Calculated properties

[LAK + defect scattering theory] tantalum trialuminide (Al3Ta) (I4/mmm), (V_Ta + O_i) complex, Strukturbericht D0_22 (remark: not checked against measurements; only the initial slope, as a whole at.% may add far less; spin-orbit coupling would change it): residual resistivity in the dilute limit (averaged over directions) = 89.5 μΩ cm per at.%
[PBEsol + defect scattering theory] cobalt disilicide (CoSi2) (Fm-3m), added Pd atom, having replaced one Co by kick-out, that Co pushed off its site (remark: not checked against measurements; less reliable, as a host atom has left its site): residual resistivity in the dilute limit = 11.2 μΩ cm per at.%
[RPBE + defect scattering theory] NiSi2 (Fm-3m), Al on Si's site near Si on Ni's site (remark: not checked against measurements; the real crystal may never be dilute in its defects): residual resistivity in the dilute limit = 15.3 μΩ cm per at.%
[PBEsol + defect scattering theory] Al4Ca (I4/mmm), (V_Al + O_i) complex, V_Al at Wyckoff 4d (remark: not checked against measurements): residual resistivity in the dilute limit (averaged over directions) = 31.2 μΩ cm per at.%
[RPBE + defect scattering theory] AuAl (P2_1/m), (V_Al + C_i) complex, aluminum vacancy on the 2e site, nearest neighbour Au at 2.59 Å, β = 92° (remark: not checked against measurements; may depend on the cell's size; only metastable, as the same atoms are lower as a pair): residual resistivity in the dilute limit (averaged over directions) = 38.6 μΩ cm per at.%
[r²SCAN + defect scattering theory] OsAl (Pm-3m), (V_Os + C_i) complex (remark: not checked against measurements; spin-orbit coupling would change it): residual resistivity in the dilute limit = 11.4 μΩ cm per at.%
[RPBE + defect scattering theory] niobium trialuminide (Al3Nb) (I4/mmm), (V_Al + O_i) complex, D022-type structure, Al vacancy at 4d (remark: not checked against measurements; only the initial slope, as a whole at.% may add far less): residual resistivity in the dilute limit (averaged over directions) = 167 μΩ cm per at.%
[r²SCAN + defect scattering theory] titanium disilicide (TiSi2) (Fddd), off-center S on Ti's site, cell axes in order of increasing length a, b, c (remark: not checked against measurements; only metastable, as the same atoms are lower as a pair): residual resistivity in the dilute limit (averaged over directions) = 27.4 μΩ cm per at.%, residual resistivity in the dilute limit (along a) = 26.6 μΩ cm per at.%, residual resistivity in the dilute limit (along c) = 28.7 μΩ cm per at.%
[LAK + defect scattering theory] tantalum disilicide (TaSi2) (P6_222), (V_Ta + H_i) complex (remark: not checked against measurements): residual resistivity in the dilute limit (averaged over directions) = 63.2 μΩ cm per at.%